Simulation summary

Compound & Space group & Functional & Remark & Energy relative to the lonsdaleite phase [meV atom⁻¹] \\
\hline
diamond cubic Si & Fd-3m & PBEsol & doubtful: it includes the strain energy of another functional's geometry & -9.74 \\